Calculated properties

[r²SCAN] Lu3AlO6 (Cmc2_1): shear modulus = 76.9 GPa, Young's modulus = 200 GPa, Poisson ratio = 0.30, density = 8.75 g/cm³, hydrostatic bulk modulus = 165 GPa, universal anisotropy index = 0.39
[r²SCAN] YZn3Si (I4mm): mean interband ε2 from 800 to 2500 nm = 30
[r²SCAN] La5Ag2Bi (I4/mcm): electrons per atom (filled shells, Bi 6s) = 1.6, band centre from the Fermi level (filled shells, Bi 6s) = -10.97 eV, electrons per atom (filled shells, Bi 6p) = 3.6, band centre from the Fermi level (filled shells, Bi 6p) = -2.60 eV
[r²SCAN] HfMn4Zn (F-43m): nearest neighbours (Mn–Mn) = 2.47 Å, nearest neighbours (Hf–Mn) = 2.93 Å, nearest neighbours (Mn–Zn) = 2.93 Å
[r²SCAN] Sc3CuZn2 (P4/mmm): volume = 18 Å³/atom
[r²SCAN shifted to the HSE06 gap with spin–orbit coupling] KLiPb2Br6 (R3): refractive index at long wavelengths = 2.08, electronic permittivity = 4.34, refractive index at 589 nm = 2.23, birefringence at long wavelengths = 0.018, birefringence at 589 nm = 0.020, onset of direct absorption at 1 per μm = 2.67 eV
[r²SCAN] Sr2IrPt3Ga4 (P-4m2): elastic constant (C11) = 160 GPa, elastic constant (C12) = 80.4 GPa, elastic constant (C13) = 94.9 GPa, elastic constant (C33) = 152 GPa, elastic constant (C44) = 44.0 GPa, elastic constant (C66) = 38.6 GPa
[r²SCAN+rVV10] K5AgO2Te (P4/mmm): energy above hull = 3 meV/atom, cohesive energy = 2.93 eV/atom, density = 2.92 g/cm³, formation energy with spin-orbit coupling = -1.154 eV/atom